compound & space group & case & theory & remark & result \\
\hline
tantalum silicide TaSi₂ & P6₂22 & self-supporting film (orientation (0001), thickness 2.4 nm), number of atomic layers: 11, T: 300 K, transport axis: [101̄0] & PBEsol + non-self-consistent spin-orbit coupling on rescaled r2SCAN geometries & not checked against measurements & conductance per unit width in the ballistic limit (Fermi energy shifted by -0.2 eV) 10.5 G₀/nm; conductance per unit width in the ballistic limit (Fermi energy shifted by -0.1 eV) 11.3 G₀/nm; conductance per unit width in the ballistic limit (Fermi energy shifted by +0.1 eV) 11.9 G₀/nm; conductance per unit width in the ballistic limit (Fermi energy shifted by +0.2 eV) 10.9 G₀/nm \\
C_Si defect near the polar-face SiO₂/4H-SiC interface & - & 4H-SiC(0001̄)/a-SiO₂, C face, interface 2, 2.3 Å into a-SiO₂, site coordinated by 4 O & TASK & one site in one model; includes a wider rearrangement of the stack; involves a charge that breaks a bond of the interface's own; not converged with the cell's size; the same calculation in HSE06 missed its lab check & effective correlation energy U_eff at charge state 0 1.33 eV; effective correlation energy U_eff at charge state -1 0.66 eV \\
ZrSiO₄ & I4₁/amd & complex formed by a Si vacancy and an O vacancy, charge -3, spin 1/2, about Cs symmetry, nucleus: Si with 4 O at 1.63 to 1.64 Å, 2.93 Å from the atom with the most spin & r2SCAN on HSE06 geometries & - & spin density integrated over the atom's Voronoi cell 0.007 electrons \\
HfSiO4 & I41/amd & Al on Si's site next to Si on Hf's site, in its lowest form at each charge & DD-r2SCAN & the pair may not be bound; not checked against measurements & lowest eigenvalue of the elastic dipole tensor in charge state -3, with the Fermi level at the VBM (positive for lattice expansion) 20.7 eV; intermediate principal value of the elastic dipole tensor (positive = expansive) for charge state -3, Fermi level at the VBM 25.3 eV; largest eigenvalue of the defect force-dipole tensor at charge -3, with the Fermi level at the valence band edge (positive when the defect expands the lattice) 35.7 eV \\
polar orthorhombic (Pca21) ZrO₂ with N on 3.12% of the anion sites and compensating vacancies on 1.56% of the O sites & - & (001) thin film, ε_biaxial = -2%, Zr₃₂O₆₁N₂ supercell, coherent switching via Pbcm with oxygen passing through the cation layers & r2SCAN+rVV10 & this method missed its lab check; real films switch at far lower fields & Ec,int from the path's maximum slope, forward direction 17.3 MV/cm; intrinsic Ec from the steepest slope of the path (backward) 15.9 MV/cm \\
sapphire (Al₂O₃) & - & complex formed by an O vacancy and a Ga atom occupying an Al lattice site, M_tot = 1 μ_B at q = +1, M_tot = 0 μ_B at q = 0 & DD-r2SCAN & one charge is never the lowest (negative U) & total mass-weighted distortion ΔQ (+1/0) 4.15 amu^½ Å; largest atomic displacement between the +1 and 0 charge states 0.47 Å \\
amorphous 2:3:1 indium-gallium-zinc oxide & - & Zn atom (neighbours O at 1.96, 1.99, 2.04 and 2.07 Å; nearest metal Ga at 2.62 Å; 3.15 Å from the defect) at an O vacancy holding one H (charge 0; as H on metal; the missing O was bonded to 3 In; nearest metals In at 2.0 Å, In at 2.1 Å, Ga at 2.4 Å, In at 2.6 Å and Ga at 3.1 Å) & HSE06 on r2SCAN geometries & a learned potential made the glass; it may ionize in a larger cell; this form is never the stable one in HSE06 & atomic s spin population ρs in the PAW sphere 0.015 electrons; α minus β p-electron population in the atom's PAW sphere 0.024 electrons; nd↑ − nd↓ in the atom's PAW sphere 0.026 electrons \\
amorphous 2:1:2 indium-gallium-zinc oxide & - & O atom (bonded to 1 In and 3 Zn at 1.95 to 2.23 Å), defect-free, melt-quenched sample 5 & r2SCAN with semicore states & such values missed their lab check; a learned potential made the glass & ¹⁷O QCC (C_Q) 2.90 MHz \\
Sn-substituted GaSb (F-43m, 3.12% Sn occupancy on the Ga site, 5.5×10²⁰ cm⁻³) & - & neutral dopant repeated periodically, cell clamped at the dopant-free r2SCAN+rVV10 lattice, SO coupling ignored & r2SCAN & not checked against measurements & doped-to-undoped band velocity ratio at the Fermi surface, corrected for supercell band folding 0.99; unfolded-band spectral weight at kF 91 %; Sn band character at EF 4.9 %; band weight on replaced host atom (undoped, at FS) 1.5 % \\
bare CoSi₂(111) slab whose topmost trilayer is Si–Co–Si & - & C atom (bonded to H and 2 C; one of 4 alike) of intact adsorbed ZrCp(NMe2)3, adsorbed at a surface density of 0.91 × 10¹⁴ per cm² & PBEsol ΔSCF on r2SCAN+rVV10 geometries & its lab check passed, but had no case like this; partly dissociated, with a bond stretched by over 18%; the hole is probably overscreened in this small cell; a charge-transfer final state, so the main line may lie higher & BE(C 1s) relative to the Fermi edge with single-line experimental calibration 283.97 eV \\
Ti & P6₃/mmc & interstitial Be atom & r2SCAN & - & local magnetic moment on Be 0 μB; relaxation volume ΔV_rel 11.1 Å3; minimum Be-Ti distance 2.22 Å \\
MoSi2 & I4/mmm & O trapped at a vacancy of Si, O next to 2 Si and 1 Mo, including the vacancy's formation, O taken from O2 gas, removed Si referred to the pure element & RPBE on rescaled r2SCAN geometries & not checked against measurements; vacancy energies converge slowly with the cell's size in this crystal & solution energy E_sol excluding zero-point energy 1.62 eV; heat of solution with the ZPE correction calculated in r2SCAN 1.64 eV \\
WC & P-6m2 & La migration by the vacancy mechanism, on W's site, paired with a vacancy of W & optB86b-vdW on r2SCAN geometries & not checked against measurements; activation energies built on it missed their lab check & migration barrier within the (001) plane 5.15 eV; upper bound on the migration barrier for three-dimensional diffusion 5.15 eV; highest transition-state energy among the impurity hops, referenced to the ground-state impurity–vacancy complex 1.33 eV \\
INT3 species formed when aqueous H₃PO₄ cleaves the Zr-O bond of the ZrO₂ cluster model Zr(OH)₃-OZr(OH)₃ & - & no further explicit waters, etchant at 1 mol/L, a path on which the metal first binds the new group; at this point: with the bond whole and a new group other than water on the metal & ωB97M-V/SMD//B3LYP-D4 & - & Wiberg bond order (WBO) of the zirconium–oxygen bond to the leaving group 0.33; IAO charge on the central Zr atom 1.78 e; IAO charge on the leaving O -0.80 e \\
amorphous HfO₂ surface carrying 6.7 × 10¹⁴ OH/cm² & - & band of the umbrella of CH3 bonded to Si (3 modes per cell) at the reacting site after the step O-H* + SiMe3(NMe2) → O-SiMe3* + HNMe2, 1.2 nm² surface cell & PBEsol & not checked against measurements; one small patch, and a learned potential made the glass; the product may have lower forms; rough, from few k-points & in-plane infrared intensity Ix + Iy per cell 110 km/mol \\
wurtzite AlN & P63mc & Sc on Al's site next to a vacancy of N, charge +3, atom: N with 3 Al at 1.88 to 1.89 Å and 1 Sc at 2.00 Å, 2.0 Å from the defect & r2SCAN ΔSCF & such values missed their lab check & binding-energy shift of the N 1s photoemission peak from its position in the defect-free material 1.03 eV; N 1s initial-state CLS vs. defect-free bulk 1.25 eV; final-state contribution to the N 1s core-level shift relative to the perfect crystal -0.22 eV \\
CH3Br adsorbed on Sc/Si-terminated ScSi(010) (axes c < a < b) & - & - & rev-vdW-DF2 & - & minimum bond length from adsorbed-species bromine to surface scandium 2.94 Å; intra-adsorbate C–H bond length 1.09 Å; intra-adsorbate C–Br bond length 2.05 Å \\
amorphous Ga-Zn-O with Ga:Zn = 1:2 & - & O atom (neighbours Ga at 1.83 Å (which has 4 O), Ga at 1.99 Å (5 O), Zn at 2.05 Å (4 O), Zn at 2.43 Å (5 O)), no defects, quench #6, broadening = 1 eV, energy calibrated to expt. ZnO peak & r2SCAN with a full core hole & not checked against measurements; a learned potential made the glass & O K-edge absorption intensity at the top of peak 1 of 2 (as a cross section) 1.06 Mb; peak absorption cross section at the oxygen K edge (2nd peak out of 2) 0.59 Mb \\
α-quartz SiO2 & P3221 & C on Si's site next to a vacancy of O, net spin 0 μB at charge 0 and 1 μB at charge -1, in a metastable form at charge -1 & DD-r2SCAN & such values missed their lab check & vertical optical ionization energy, electron to the conduction band, initial charge state -1 3.78 eV; vertical emission energy for radiative hole capture at charge state -1 6.80 eV \\
gallium arsenide GaAs & - & complex formed by an As vacancy and a Be atom occupying a Ga lattice site, total magnetic moment 0 μB for q = 0 and 1 μB for q = -1, metastable configuration at q = 0 & DD-r2SCAN + one-dimensional multiphonon theory with HSE06 coupling & one charge is never the lowest (negative U); such values missed their lab check badly, and real capture can be far faster & electron capture cross section by direct multiphonon emission at 300 K for the defect in charge state 0 1.2e-15 cm² \\
complex of hydrogen with silicon-site carbon close to where Si₄O₅N₂ meets (001)-oriented Si & - & at a depth of 3.5 Å in the Si from interface 1 & HISS & one site in one model; the same calculation in HSE06 missed its lab check & trap energy ET − EV for the +1/0 transition, referenced to the Si valence band 0.34 eV; trap energy ET − EV for the 0/-1 transition, referenced to the Si valence band 1.40 eV \\
amorphous 3:2:1 indium-gallium-zinc oxide & - & O atom (neighbours Ga at 1.84 Å (which has 4 O), Ga at 1.88 Å (4 O), Zn at 2.00 Å (5 O)), no defects, quench #8, broadening = 1 eV, energy calibrated to expt. ZnO peak & r2SCAN with half a core hole & such values missed their lab check; a learned potential made the glass & O K-edge onset energy (σ = 0.25 Mb) 532.78 eV; normalized first moment of the O K-edge XAS spectrum over 528–548 eV 539.19 eV; O K-edge XAS peak position (1st of 2 peaks) 535.5 eV; O K-edge XAS peak position (peak 2 of 2) 537.7 eV \\
reaction Si2Cl6* → 2 SiCl3* on Si-terminated PtSi(011) (axes b < a < c) precovered with 17.7 Pt per nm² & - & supercell area of 1.58 nm² & rev-vdW-DF2 & this method missed its lab check on clean surfaces' barriers; a lower path, on which other bonds change too, may exist; only an estimate, as no saddle converged; it binds differently on the clean surface; the clean surface's value is doubtful & change in transition-state energy from the clean surface, with both energies relative to the gas -0.16 eV \\
one additional Cl atom incorporated in an amorphous W₄N matrix & - & in one cell, at the most stable site, with nearby atoms W 2.38, W 2.38, W 2.55, W 2.57, N 2.64, N 2.68, N 2.69, N 2.70 Å away & r2SCAN & a learned potential made the glass & Cl Bader charge -0.68 e; partial atomic volume Ω_Cl (rough estimate) 7.9 Å3; maximum atomic displacement in the host (occurring for N) 1.47 Å \\